Simulation summary

compound  case  method  remark  Zn 2p3/2 binding energy (referenced to the vacuum level of the adsorbate-free surface, calibrated to one measured line) [eV]
bare wurtzite ZnO(101̄0) surface  surface Zn atom (bonded to 3 O, and to C of the adsorbate; 0.2 Å above the adsorbate-free surface's top heavy atom) beside the adsorbed product of the step ZnEt2 → ZnEt* + Et*, at a coverage of 0.75/nm²  HSE06 ΔSCF on r²SCAN+rVV10 geometries  its lab check passed, but had no case like this; its calibration, in a metal, may not carry over; the product may have lower forms  1025.93